Simulation summary

Formula, Functional, Remark, Dissociation energy at 0 K [eV]
HOI⁺ → I⁺ + OH in the gas phase, ωB97M-V//ωB97X-D3(BJ), not checked against measurements, 2.59